r²SCAN gives D022 NbPd3 (I4/mmm, No. 139) ((110)-plane biaxial strain: -1.5%) a unit-cell edge length a of 3.898 Å, a lattice parameter c of 7.907 Å, a density ρ of 11.40 g/cm^3, an average distance from each atom to its closest neighbor of 2.717 Å, a shortest Nb–neighbor distance in the first coordination shell of 2.717 Å and a largest Nb–ligand distance in the first coordination shell of 2.795 Å. In the lab, unstrained NbPd3 (D022, I4/mmm) shows a = 3.895, c = 7.913 Å.

r²SCAN predicts that Ga3NPSb (P3m1) (at 4 GPa) has a D(E) averaged from about 0.2 eV below to about 0.2 eV above E_F of 0.149 states/eV per atom.

HISS predicts that cubic CoMg (Pm-3m, No. 221) has a calculated band-gap energy of 0.00 eV.

r²SCAN gives triclinic ordered Cd0.5Zn0.5SiSb1.5P0.5 (P1, No. 1) an orientationally averaged effective hole mass (harmonic average) of 0.157 m₀ and an E_mix (ref. CdZnSi2P4 and CdZnSi2Sb4, both I-4) of 28.63 meV/atom.

PBEsol gives tetragonal ordered AlP0.8As0.2 (I-4m2, No. 119) (at a pressure of 1 GPa) (remark: without LO-TO splitting) an ω_max(Γ) of 472 cm⁻¹.

PBEsol gives rhombohedral Al4C3 ((10-10)-plane biaxial strain: +2%) a strain energy E_s of 9.779 meV/atom and a mean biaxial stress (tension positive) of 6.658 GPa.

PBEsol predicts that Zr4NiSn (I422) has an average volume per atom of 20.1 Å3/atom.

HSE06 predicts that orthorhombic InPO4 (C2221, No. 20) has a calculated smallest direct gap of 5.197 eV.

PET-OMAD-S (machine-learned potential) gives rocksalt SnP (remark: without LO-TO splitting) an ω_max(Γ) of 137 cm⁻¹.

r²SCAN gives cubic Si (Ia-3, No. 206) (at a pressure of 2 GPa) (remark: doubtful) a mode-averaged Grüneisen parameter at T = 300 K of 0.341. Experimentally, Si (Fd-3m) at ambient pressure has a Grüneisen parameter of 0.44 (298 K, heat capacity taken from Debye model, expansion and bulk modulus).

PBEsol predicts that Lu2Si2O7 (C2/m) (at 16 GPa) (remark: without LO-TO splitting) has an ω_max(Γ) of 1121 cm⁻¹.

PBEsol gives FeB-type HfB a D(E) averaged from about 0.2 eV below to about 0.2 eV above E_F of 0.461 states/eV per atom, a modulus of rigidity (Hill average) of 172.2 GPa, an E_VRH of 404.7 GPa, a Hill-averaged Poisson ratio of 0.175, a longitudinal sound speed in the polycrystalline material of 5.947 km/s and an isotropic aggregate V_S of 3.731 km/s.

r²SCAN predicts that cubic Ba3GeO (Pm-3m, No. 221) has a ΔE_f of -1.50 eV atom⁻¹.

r²SCAN predicts that orthorhombic NbRu3Al2 (Cmmm, No. 65) has a density ρ of 8.811 g/cm^3, an average distance from each atom to its closest neighbor of 2.617 Å, a unit-cell edge length a of 4.305 Å, a cell parameter along the b axis of 12.78 Å, a lattice parameter c of 3.083 Å and an average Nb-site bond length (8 nearest neighbors) of 2.649 Å.

HSE06+D3(BJ) predicts that 3R-WS2 (R3m) (-0.5% uniaxial strain along [11-20]) has a calculated band-gap energy of 1.60 eV. In experiments on unstrained WS2 (3R, R3m), the optical gap is 2.07 eV.

HSE06 predicts that Sr3Sc2O5S (P4/mmm) (+2.25% biaxial strain in the (001) plane, other dimensions held) has a calculated smallest direct gap of 4.418 eV.